DFT results

compound & space group & case & theory & remark & result \\
\hline
amorphous phase of Ru60Al15N25 & - & melt-quenched & r2SCAN on PBEsol geometries & its elements have begun to separate, so it may depend on the cell's size; a learned potential made the glass & approx. PDOS_Ru(EF)/ΣPDOS(EF) 95 %; approx. PDOS_Al(EF)/ΣPDOS(EF) 0.0 %; approx. PDOS_N(EF)/ΣPDOS(EF) 4 % \\
metallic rhodium & #225 & Ti randomly substituted for Rh, 2.9 per 100 lattice sites & r2SCAN on PBEsol geometries & - & rough proportion of the projected density of states (PDOS) at the Fermi energy due to rhodium 99 %; rough proportion of the projected density of states (PDOS) at the Fermi energy due to titanium 1 % \\
nickel monoaluminide & #221 & B randomly substituted for Al, 2.8 per 100 lattice sites, or 6% of the Al sites & r2SCAN on PBEsol geometries & many defects may have changed form on relaxing & rough proportion of the projected density of states (PDOS) at the Fermi energy due to nickel 91 %; rough proportion of the projected density of states (PDOS) at the Fermi energy due to aluminum 8 %; rough proportion of the projected density of states (PDOS) at the Fermi energy due to boron 1 % \\
amorphous phase of Ru60Al15O25 & - & melt-quenched & r2SCAN on PBEsol geometries & its elements have begun to separate, so it may depend on the cell's size; a learned potential made the glass & approx. PDOS_Ru(EF)/ΣPDOS(EF) 98 %; approx. PDOS_Al(EF)/ΣPDOS(EF) 0.0 %; approx. PDOS_O(EF)/ΣPDOS(EF) 2 % \\
iridium & #225 & Rh randomly substituted for Ir, 5.8 per 100 lattice sites & r2SCAN on PBEsol geometries & - & rough proportion of the projected density of states (PDOS) at the Fermi energy due to iridium 93 %; rough proportion of the projected density of states (PDOS) at the Fermi energy due to rhodium 7 % \\
amorphous phase of Ru65Ta35 & - & melt-quenched & r2SCAN on PBEsol geometries & a learned potential made the glass & approx. PDOS_Ru(EF)/ΣPDOS(EF) 75 %; approx. PDOS_Ta(EF)/ΣPDOS(EF) 25 % \\
scandium trialuminide & #221 & Cu randomly substituted for Al, 12.0 per 100 lattice sites, or 16% of the Al sites & r2SCAN on PBEsol geometries & - & rough proportion of the projected density of states (PDOS) at the Fermi energy due to scandium 63 %; rough proportion of the projected density of states (PDOS) at the Fermi energy due to aluminum 21 %; rough proportion of the projected density of states (PDOS) at the Fermi energy due to copper 16 % \\
Cu2Al3 & #164 & disorder due to antisite defects, long-range order parameter 0.00, where 1 is ordered and 0 random & r2SCAN on PBEsol geometries & the lattice partly rebuilt itself on relaxing; a cell changed shape, which a film might not allow; not fully relaxed & rough proportion of the projected density of states (PDOS) at the Fermi energy due to aluminum 37 %; rough proportion of the projected density of states (PDOS) at the Fermi energy due to copper 63 % \\
tantalum metal & #229 & Re randomly substituted for Ta, 12.0 per 100 lattice sites & r2SCAN on PBEsol geometries & - & rough proportion of the projected density of states (PDOS) at the Fermi energy due to tantalum 94 %; rough proportion of the projected density of states (PDOS) at the Fermi energy due to rhenium 6 % \\
amorphous phase of W36Si24C40 & - & melt-quenched & r2SCAN on PBEsol geometries & some light atoms bonded to each other; a learned potential made the glass & approx. PDOS_W(EF)/ΣPDOS(EF) 82 %; approx. PDOS_Si(EF)/ΣPDOS(EF) 7 %; approx. PDOS_C(EF)/ΣPDOS(EF) 12 % \\
FeSi2 & P4/mmm & antisite disorder, long-range order parameter 0.74, where 1 is ordered and 0 random, begun with parallel moments & PBEsol & not fully relaxed & rough proportion of the projected density of states (PDOS) at the Fermi energy due to iron 90 %; rough proportion of the projected density of states (PDOS) at the Fermi energy due to silicon 10 % \\
nickel monosilicide & #62 & S randomly substituted for Si, 3.1 per 100 lattice sites, or 6% of the Si sites & r2SCAN on PBEsol geometries & - & rough proportion of the projected density of states (PDOS) at the Fermi energy due to nickel 80 %; rough proportion of the projected density of states (PDOS) at the Fermi energy due to silicon 17 %; rough proportion of the projected density of states (PDOS) at the Fermi energy due to sulfur 3 % \\